First-principles data

* Ga2O3 (amorphous), Ga atom (with a share of the trapped electrons; neighbours O at 1.87, 1.90 and 1.94 Å; nearest metal Ga at 2.39 Å; 4.55 Å from the defect) at interstitial H (charge -1; as a hydroxyl; nearest metals Ga at 2.5 Å, Ga at 2.5 Å, Ga at 2.8 Å, Ga at 3.0 Å and Ga at 3.0 Å): HSE06 on r2SCAN geometries (remark: such values missed their lab check; a learned potential made the glass; metals trap two of the electrons, and in HSE06 such forms are almost never as stable as charge +1; includes a lasting rearrangement of the glass) quadrupole coupling C_Q of ⁷¹Ga 16.2 MHz, field-gradient asymmetry η 0.51
* bare Ru(0001) slab, HfCl4 adsorbed on a full inhibitor layer of thiophene (bound by thiophene → C4H4S*; 2.5 per nm²), less one molecule per cell,, 1.57 nm² supercell: r2SCAN+rVV10 shortest distance from the molecule's Cl to the surface's Ru 2.49 Å, shortest distance from the molecule's Hf to the surface's Ru 2.90 Å, shortest distance from the molecule's Hf to an inhibitor's S 2.64 Å, height of the precursor's Hf above the undisturbed layer's top heavy atom 0.4 Å, net Bader charge of the adsorbed molecule -0.25 e
* a-InGaZnO (In:Ga:Zn = 10:1:1), O atom (neighbours In at 2.07 Å (which has 5 O), In at 2.19 Å (5 O), In at 2.29 Å (5 O), In at 2.43 Å (6 O); 3.05 Å from the defect) at an O vacancy holding one H (charge -1; as H on metal; the missing O was bonded to 4 In; nearest metals In at 1.7 Å, In at 1.9 Å, In at 2.2 Å, In at 3.1 Å and In at 3.7 Å): HSE06 on r2SCAN geometries (remark: such values missed their lab check; a learned potential made the glass; it may ionize in a larger cell; metals trap two of the electrons, and in HSE06 such forms are almost never as stable as charge +1) quadrupole coupling C_Q of ¹⁷O 2.92 MHz, field-gradient asymmetry η 0.66
* a free-standing (110) film of 5 cation layers cut from polar orthorhombic (Pmn21) HfO2, indexed on a 3.4 × 5.1 × 3.8 Å cell, at -3% biaxial strain, bare: r2SCAN+rVV10 (remark: not checked against measurements) mean bond length of O bound to 2 cations (at the surface) 2.03 Å, mean Bader charge of O bound to 2 cations (at the surface) -1.29 e, mean bond length of O bound to 3 cations (at the surface) 2.12 Å, mean Bader charge of O bound to 3 cations (at the surface) -1.33 e, mean bond length of O bound to 4 cations (at the surface) 2.18 Å, mean Bader charge of O bound to 4 cations (at the surface) -1.33 e
* the gas-phase abstraction Ru(CH2CHCHCH2)(PhEt) + Cl → Ru(cyclo[C(CH2CH2)CHCHCHCHCH])(CH2CHCHCH2) + HCl, PhEt: ethylbenzene: transition-state theory with Eckart tunneling on PBE0-D3(BJ)//ωB97X-D3(BJ) (remark: not checked against measurements; the pair may be trapped as a complex) log10 of the rate constant in cm³ molecule⁻¹ s⁻¹ (100 °C, high-pressure limit) -9.4, log10 of the rate constant in cm³ molecule⁻¹ s⁻¹ (200 °C, high-pressure limit) -9.6, log10 of the rate constant in cm³ molecule⁻¹ s⁻¹ (300 °C, high-pressure limit) -9.8, log10 of the rate constant in cm³ molecule⁻¹ s⁻¹ (400 °C, high-pressure limit) -10.1
* *SiFCH3 → *SiCH3 + *F on t-MoSi2(112) (tetragonal phase, Si-terminated): optB88-vdW//rev-vdW-DF2 (remark: not checked against measurements; the surface itself rearranges) reaction energy (each species adsorbed separately) -0.22 eV
* the reaction CH2C(C)CH2* → CH2CC* + CH2* on Al-terminated RuAl(100): harmonic transition-state theory on optB88-vdW//rev-vdW-DF2 (remark: the same calculation in rev-vdW-DF2 missed its lab check on barriers) log10 of the forward rate constant in s⁻¹ (200 °C) -9.3, log10 of the forward rate constant in s⁻¹ (300 °C) -5.3, log10 of the forward rate constant in s⁻¹ (400 °C) -2.4, log10 of the backward rate constant in s⁻¹ (300 °C, per site at unit coverages) 2.7
* reaction ZrCl2* → ZrCl* + Cl* on Si-terminated ZrSi2(021) (axes c < a < b): RPBE//rev-vdW-DF2 (remark: the barrier may be too low, as DFT didn't follow the whole path) activation barrier from the adsorbed reactant 0.60 eV
* α-cristobalite SiO2(101) surface with 4.9 single silanol groups per nm², band of the Hf-O stretch of OH bonded to Hf (mixed with the bend of OH bonded to Hf; the 2nd highest in wavenumber of 3 such; one mode per cell) at the reacting site before the step Hf-O-H* + ZrCl4 → Hf-O-ZrCl3* + HCl (earlier: HfCl4 binds at O-H and loses Cl as HCl, then H2O replaces the grafted group's Cl with OH, releasing HCl (three times)), cell area 1.6 nm²: DFT (PBEsol) (remark: not checked against measurements; less sure, as it couples to atoms that were held; rough, from few k-points) infrared intensity (per cell, summed over both in-plane directions) 83 km/mol
* vapor-phase ligand metathesis of MoOCl4 with Al(C2H5)3 giving MoO(C2H5)Cl3 and Al(C2H5)2Cl: transition-state theory with Eckart tunneling on PBE0-D3(BJ)//ωB97X-D3(BJ) (remark: not checked against measurements; overstated, as the saddle lies below the reactants) log10 of the rate constant in cm³ molecule⁻¹ s⁻¹ (100 °C, high-pressure limit) -11.6, log10 of the rate constant in cm³ molecule⁻¹ s⁻¹ (200 °C, high-pressure limit) -12.6, log10 of the rate constant in cm³ molecule⁻¹ s⁻¹ (300 °C, high-pressure limit) -13.2, log10 of the rate constant in cm³ molecule⁻¹ s⁻¹ (400 °C, high-pressure limit) -13.5
* amorphous InGaZn4O7 with an amorphous HfO2 overlayer, model's 2 O atoms bonded to two Ga and two Zn in the amorphous InGaZn4O7 in a stack: PBEsol on HSE06 geometries (remark: atoms' shifts narrowly missed their lab check; one small model of the interface) mean initial-state O 1s binding-energy shift (relative to the mean line inside the amorphous InGaZn4O7) 0.60 eV, lowest initial-state O 1s binding-energy shift (relative to the mean line inside the amorphous InGaZn4O7) 0.33 eV, highest initial-state O 1s binding-energy shift (relative to the mean line inside the amorphous InGaZn4O7) 0.88 eV
* wurtzite AlN with Ca on 8.33% of the cation sites and Si on 8.33% of the cation sites, (0001) film at -2% biaxial strain, one quasi-random Al40Ca4Si4N48 cell, uniform polarization reversal through the layered hexagonal structure: r2SCAN+rVV10 mean travel of the anions relative to the cations 1.267 Å, effective charge of an anion over its travel -2.93 e
* 4H-SiC (000-1) surface with the remaining sites H-covered, reaction SiH2(g) + CH3* → CH2(SiH3)* (insertion in a surface bond) at a surface C atom, H bonded to a neighbouring C, A = 0.98 nm² per cell: transition-state theory on ωB97M-V//r2SCAN+rVV10 with a CCSD(T) cluster correction (remark: not checked against measurements; a structure isn't fully relaxed) log10 of the rate of crossing the barrier in s⁻¹ (from the gas at 1 Torr, per free site, 1100 °C) 0.4, log10 of the rate of crossing the barrier in s⁻¹ (from the gas at 1 Torr, per free site, 1350 °C) 0.8, log10 of the rate of crossing the barrier in s⁻¹ (from the gas at 1 Torr, per free site, 1600 °C) 1.2
* interstitial H near the interface of amorphous ZrO2 on amorphous Al2O3, 5.8 Å into the amorphous ZrO2 from interface 2, bonded to 1 O at charge +1, bonded to 2 Zr at charge -1: r2SCAN meta-GGA (remark: one site in one model; shallow levels aren't counted) stable charge with the Fermi level at the VBM of amorphous ZrO2 1 e, stable charge with the Fermi level at the CBM of amorphous ZrO2 -1 e
* the aqueous equilibrium [Ga(H2O)6]³⁺ + C3H4N2 ⇌ [Ga(C3H4N2)(H2O)5]³⁺ + H2O, ligand, in any protonation state: pyrazole: ωB97M-V/SMD//B3LYP-D4 with 12 explicit outer waters plus a DLPNO-CCSD(T) correction found without them (remark: the same calculation in ωB97M-V/SMD missed its lab check; the method's mean absolute error on like measurements is 2.3 log units) log10 of the binding constant at 25 °C 2.7
* TiN(111), with a full layer of O in the places of the next N, and H on one O in three, carrying the product of O-H* + RuO4 → O* and (RuO4·H)*, reaction RuO3(OH)* + H2 → RuHO3* + H2O, 0.93 nm² supercell: r2SCAN+rVV10 (remark: the reference surface relaxed to a lower form) H-O distance at the transition state (a bond that the reaction forms) 1.52 Å, Ru-H distance at the transition state (a bond that the reaction forms) 1.66 Å, H-H distance at the transition state (a bond that the reaction breaks) 0.98 Å, Ru-O distance at the transition state (a bond that the reaction breaks) 2.02 Å, lower bound on the transition state's imaginary frequency 828 cm-1, zero-point correction to the transition-state energy (relative to the separated reactants) 0.13 eV
* the aqueous cleavage of the Ge-H bond of GeH3-H by HF, 3 further explicit waters, etchant at 1 mol/L, direct path with no adduct: ωB97M-V/C-PCM//B3LYP-D4 (remark: this method missed its lab check) Gibbs energy of the reactant complex relative to the separated reactants (25 °C) 34.1 kJ/mol, Gibbs energy of the transition state relative to the separated reactants (Ge-F forms, Ge-H breaks and 4 H transfers, 25 °C) 149.4 kJ/mol, Gibbs energy of the product complex relative to the separated reactants (25 °C) 17.1 kJ/mol
* amorphous In-Ga-Zn oxide (In:Ga:Zn = 1:3:2), Ga atom (neighbours O at 1.82, 1.86 and 1.93 Å; H at 1.55 Å; nearest metal Ga at 3.20 Å; 1.55 Å from the defect) at an O vacancy holding one H (charge -1; as H on metal; the missing O was bonded to 2 Ga and 1 Zn; nearest metals Zn at 1.2 Å, Ga at 1.8 Å, Ga at 2.2 Å, Zn at 3.1 Å and Zn at 3.6 Å): r2SCAN meta-GGA (remark: not checked against measurements; a learned potential made the glass; metals trap two of the electrons, and in HSE06 such forms are almost never as stable as charge +1; includes a lasting rearrangement of the glass; without the cell's charged background, about 0.2 eV higher per unit of positive charge; with the core hole its sign may differ) initial-state Ga 1s binding-energy shift (relative to its element's mean in the defect-free film) -0.26 eV, initial-state Ga 1s binding-energy shift (relative to the same atom without the defect) 0.04 eV
* gas-phase reaction SiCl(OMe)3 → SiCl(OMe)2 + OMe: ωB97M(2)//PBE0-D3(BJ) (remark: not checked against measurements) bond dissociation enthalpy at 298 K 513.9 kJ/mol
* gas-phase dissociation α-terpinene → C9H13 (SMILES C[CH]C1=CC=C(C)CC1) + CH3, parent molecule: 1-isopropyl-4-methyl-1,3-cyclohexadiene: r2SCAN-D4//ωB97X-D3(BJ) (remark: not checked against measurements) bond dissociation energy at 0 K 2.35 eV
* wurtzite ZnO (space group P63mc), Si on Zn's site, charge +2, no free-carrier scattering, 1e20 defects/cm³: r2SCAN + T-matrix and Boltzmann transport (remark: this method missed its lab check on dopants that give free carriers; the defect's scattering is probably a little low) mean phonon-defect scattering rate (1.5 THz) 1.8 ns⁻¹, mean phonon-defect scattering rate (2 THz) 5.9 ns⁻¹, mean phonon-defect scattering rate (3 THz) 65 ns⁻¹, mean phonon-defect scattering rate (4 THz) 82 ns⁻¹
* wurtzite GaN (space group P63mc), interstitial N, charge 0, spin 1/2, about Cs symmetry, nucleus: Ga with 4 N at 1.90 to 1.93 Å, 1.9 Å from the atom with the most spin: r2SCAN on HSE06 geometries quadrupole coupling eQVzz/h of ⁶⁹Ga 13.2 MHz, net spin on the atom (in its Voronoi cell) 0.003 electrons
* amorphous MoO3 with an OH density of 4.1 nm⁻², as a model of native Mo oxide, reaction aniline → C6H7N(H)* (in which the surface's O-H bond parts, with what it took from the surface in brackets), 1.46 nm² supercell: r2SCAN+rVV10 (remark: not checked against measurements; one patch of a glass that a learned potential made) reaction energy (from the separated reactants to the adsorbed products) -1.18 eV
* c-Si, vacancy–F defect pair (V(Si)–F(i)), charge -1, spin 1, about C3v symmetry, nucleus: Si with 4 Si at 2.36 to 2.37 Å, 2.36 Å from the atom with the most spin, mean of 6 alike: PBEsol on HSE06 geometries (remark: rough, as it's sensitive to the k-mesh; the isotropic part lacks core polarization) isotropic ²⁹Si hyperfine coupling a -2.95 MHz, axial ²⁹Si hyperfine coupling b (A∥ = a + 2b) -1.72 MHz